Simulation summary

In7As5Sb2 (space group I-4m2), neutral In vacancy (site 4 of 4), 28-atom cell, from the pure elements
functional: r2SCAN+rVV10
remark: doubtful: it includes the strain energy of another functional's geometry
defect formation energy: 4.01 eV

HfZr2N3 (space group P-6m2, hexagonal), neutral hafnium vacancy, relative to the pure elements, supercell of 48 atoms
functional: PET-OMAD-S (machine-learned potential)
defect formation energy: 4.99 eV